Calculated properties

1. Al4GaN5(100) surface (No. 82), slab thickness = 10.4 Å: TASK E_vac − E_VBM 5.73 eV
2. Na2TlPO4 (I-42m), (100) surface, 11.2 Å film: PBEsol E_vac − E_VBM 5.80 eV
3. Mg3S2Se (Immm), (010) surface, 13.2 Å film: PBEsol E_vac − E_VBM 5.10 eV
4. ZnHg2Cd2S5(100) surface (No. 119), slab thickness = 4.0 Å: HSEsol E_vac − E_VBM 6.31 eV